When the reaction SiCl2(g) + H* → SiHCl2* (insertion in a surface bond) at a surface Si atom on H-passivated Si(001)-(2×1) with one Ge atom immediately below the reaction site (slab model with a 2.36 nm² lateral cell) is calculated with transition-state theory on r²SCAN+rVV10 (remark: not checked against measurements), the log10 of the rate constant in s⁻¹ from the adsorbed state at 800 °C is 9.7 and the log10 of the rate constant in s⁻¹ from the adsorbed state at 1000 °C is 10.1.
When the reaction O-H* + SiCl4 → O-SiCl3* + HCl (first ligand exchange) on amorphous SiO2 with an areal OH density of 4.1 groups/nm² (slab model with a 1.45 nm² lateral cell) is calculated with transition-state theory on HSE06-D3(BJ)//r²SCAN+rVV10 (remark: r2SCAN+rVV10 missed its lab check on barriers; one patch of a glass that a learned potential made), the log10 of the rate constant in s⁻¹ from the adsorbed state at 300 °C is 0.0 and the log10 of the rate constant in s⁻¹ from the adsorbed state at 400 °C is 1.6.